rutile VO2 in P42/mnm, tetragonal by DFT (PBE) (remark: doubtful: it includes the strain energy of another functional's geometry) → formation enthalpy -2.4 eV per atom [lab value: formation enthalpy -713 kJ/mol (tetragonal)]
MoWSi2C4 in P3m1, 1 + 1 superlattice by DFT-LDA → formation enthalpy 0.3 eV per atom